When cubic zinc(II) sulfide (wavelength: 193) is calculated with HSE06 with independent particles, the optical absorption coefficient at 193 nm (HSE06 bands) is 58.97 per μm, the ε∞ (HSE06-IPA) is 4.96 and the constringence from HSE06 hybrid-functional bands is 20.7. In experiments on it, the electronic permittivity is 5.1 (cubic, 298 K).